Calculated properties

1. ordered In0.75Al0.25Sb (space group P-4m2): HSE calculated band gap 0.75 eV